Computed values

Within HSE, RbTlGa2F8 [I-4] is found to have a calculated least direct gap of 6.32 eV, a calculated band gap with spin-orbit coupling of 6.09 eV and a calculated least direct gap with spin-orbit coupling of 6.19 eV.